{"formula": "Cd6Te4SSe", "sg": "Cm", "xc": "HSE06", "average distance between S and its 4 nearest neighbours [angstrom]": 2.570, "average distance between Te and its 4 nearest neighbours [angstrom]": 2.838}
{"formula": "ordered Mg0.5Cd0.5S", "sg": "Cm", "xc": "r2SCAN", "average distance between S and its 4 nearest neighbours [angstrom]": 2.498}
{"formula": "AgZn2AlSe2S2", "sg": "Fmm2", "xc": "r2SCAN", "average distance between S and its 4 nearest neighbours [angstrom]": 2.383}
{"formula": "InSbS2Se", "sg": "P2_1/m", "xc": "r²SCAN+D3(BJ)", "average distance between S and its 4 nearest neighbours [angstrom]": 2.693}
{"formula": "Ac4SeS3Te2", "sg": "Cm", "xc": "HSE06", "average distance between S and its 4 nearest neighbours [angstrom]": 2.959, "average distance between Se and its 4 nearest neighbours [angstrom]": 3.009}
{"formula": "ordered ZnTe0.5S0.5", "sg": "P1", "xc": "r²SCAN+D3(BJ)", "average distance between S and its 4 nearest neighbours [angstrom]": 2.369}
{"formula": "PbHg2MgTeS3", "sg": "P1", "xc": "PBEsol", "average distance between S and its 4 nearest neighbours [angstrom]": 2.609}
{"formula": "Mg8SeSTe6", "sg": "Pm", "xc": "HSE06", "average distance between S and its 4 nearest neighbours [angstrom]": 2.484, "average distance between Se and its 4 nearest neighbours [angstrom]": 2.586}